## amorphous Si2N2O with 1.7 NH2, 3.4 OH and 3.4 NH per nm², surface Si atom (bonded to O and 3 N, and to O of the adsorbate; 2.0 Å below the adsorbate-free surface's top heavy atom) beside intact adsorbed MeCHO, coverage 0.85 per nm²
r2SCAN+rVV10 results
remark: one small patch, and a learned potential made the glass; the surface is metastable, as it has a lower form; at best metastable, as a reacted form is lower
bonded Si–O distance: 1.65 angstrom
d$_{min}$(Si–N): 1.80 angstrom
maximum Si–N bond length: 2.09 angstrom
interatomic distance of the Si-O bond (substrate to adsorbate): 1.70 angstrom